## rhombohedral LiAlC [R-3m, #166], reaction: uptake_O2
the RPA on a reaction (on r2SCAN's orbitals, with some energies from r2SCAN+rVV10) results
remark: from its rivals
exothermicity of O2 uptake (RPA): 11.33 eV per molecule

## CrB-type ScSi [Cmcm], reaction: uptake_O2
the RPA on a reaction (on r2SCAN's orbitals, with some energies from r2SCAN) results
remark: with the correction of another form of a product
exothermicity of O2 uptake (RPA): 10.79 eV per molecule